Simulation summary

TlTeS in Cmcm, at 4.5 GPa | HISS (remark: doubtful: it relaxed to a cell whose proportions differ from the given one's by over 8%) | DOS within ~0.2 eV of E_F 0.115 states/eV per atom
TiZn2Si in P4/mmm, +1% biaxial strain in the (001) plane | HSE06 | DOS within ~0.2 eV of E_F 0.207 states/eV per atom | average Fermi velocity 8.569 10⁵ m/s | energy relative to the unstrained structure 2.562 meV per atom | average in-plane stress (tensile positive) 2.767 GPa
orthorhombic YGe₃ in Cmcm, +1% [010] uniaxial strain | r²SCAN | DOS within ~0.2 eV of E_F 0.286 states/eV per atom | energy relative to the unstrained structure 0.827 meV per atom | axial stress under uniaxial loading (tensile positive) 1.250 GPa
tetragonal ZrPdAg in I4mm | AM05 | DOS within ~0.2 eV of E_F 0.480 states/eV per atom | average Fermi velocity 4.407 10⁵ m/s
orthorhombic Sc₂Si in Cmcm | PBEsol | DOS within ~0.2 eV of E_F 0.686 states/eV per atom | polarization-averaged intraband plasma energy 1.797 eV | ρ × λ (directional average) 40.03 10⁻¹⁶ Ω m²
ZrNi2Si2 in I4/mmm, -0.75% uniaxial strain along [001] | r²SCAN | DOS within ~0.2 eV of E_F 0.529 states/eV per atom | polarization-averaged intraband plasma energy 5.407 eV | ab-plane unscreened plasma frequency 4.704 eV | c-axis Drude plasma frequency 6.593 eV | ρ × λ (directional average) 9.611 10⁻¹⁶ Ω m² | product of resistivity and electron mean free path in the ab plane 11.77 10⁻¹⁶ Ω m²
orthorhombic KIn₂ in Imma | HSE06 | DOS within ~0.2 eV of E_F 0.531 states/eV per atom | VRH shear modulus G 11.13 GPa | Young's modulus E in the Hill approximation 28.77 GPa | ν (Hill average) 0.293 | aggregate compressional wave velocity V_P 2.876 km/s | S-wave velocity of the polycrystalline material 1.557 km/s
hexagonal ZrC in P6/mmm | TM | DOS within ~0.2 eV of E_F 0.414 states/eV per atom
tetragonal Ti₂PtAu in P4/mmm, lattice parameters set to Ti₂PtPd values | optB86b-vdW | DOS within ~0.2 eV of E_F 1.152 states/eV per atom | average Fermi velocity 3.823 10⁵ m/s | largest atomic spin magnetic moment 0.000 Bohr magnetons
orthorhombic Au₃SF₂ in Immm | PBEsol+D3(BJ) | DOS within ~0.2 eV of E_F 0.246 states/eV per atom
Ga2NSb in Pmc21, at 6 GPa | PBEsol | DOS within ~0.2 eV of E_F 0.226 states/eV per atom
orthorhombic Hf₃TaC₄ in Pmmm | optB88-vdW | DOS within ~0.2 eV of E_F 0.205 states/eV per atom